| formula | symmetry | system | method | remark | result | observed |
|---|---|---|---|---|---|---|
| Pd₂Si | P4/nmm, tetragonal | - | DFT-PBEsol | - | heat of formation -0.7 eV atom⁻¹ | Pd2Si (P-62m): formation enthalpy -240.2 kJ/mol |
| In₂CuNi₂ | P3̄m1, trigonal | - | PET-OMat-S (machine-learned potential) | - | volume 16 A^3/atom | - |
| CuAu | Pm3̄m, cubic | (110) surface plane, film thickness 10.8 Å | OFR2 | - | workfunction 4.9 eV | - |
| Ru₆NbTa₂Ti₃ | P3̄m1, trigonal | W incorporated on the Ta sublattice, 1/8 substitution | DFT-PBEsol | - | substitution energy 1.4 eV | - |
| GaCu₃Ca₂ | P6₃/mmc, hexagonal | (101̄0) surface plane, film thickness 13.8 Å | r²SCAN+D3(BJ) | - | workfunction 2.4 eV | - |
| Ir₄MgSr₂Sb₃ | P4̄m2, tetragonal | Sn incorporated on the Sb sublattice (5-fold site), 1/12 substitution | r²SCAN-L | - | substitution energy 0.1 eV | - |
| Ir2Cu3Al5 | C2/m | neutral Al-on-Ir antisite, 30-atom cell | DFT-r2SCAN | - | mean outward relaxation of the nearest neighbours around the defect 0.028 Å; maximum host-atom displacement 0.186 Å | - |
| ordered Sn₀.₁Ge₀.₉ | Cm, monoclinic | In incorporated on the Ge sublattice (site 4 of 5), 1/27 substitution | DFT (LDA) | doubtful: it includes the strain energy of another functional's geometry | substitution energy 0.5 eV | - |
| Al₃V₂ | P4₁32, cubic | (001) surface plane, film thickness 6.6 Å | DFT-PBEsol | - | workfunction 4.3 eV | - |
| SnRuSe | P2₁/c, monoclinic | - | PET-OMAD-S (machine-learned potential) | - | bulk elastic modulus 112 GPa | - |
| GeS₂ | P4₂/nmc, tetragonal | Rh incorporated on the Ge sublattice, 1/8 substitution | MACE-MPA-0 (machine-learned potential) | doubtful: it includes the strain energy of another functional's geometry | substitution energy 1.8 eV | - |
| ordered Hf₀.₂₅Zr₀.₅Ti₀.₂₅S₂ | P1, triclinic | Br incorporated on the S sublattice (site 8 of 8), 1/16 substitution | rVV10 | doubtful: it relaxed to a cell whose proportions differ from the given one's by over 8% | substitution energy 0.1 eV | - |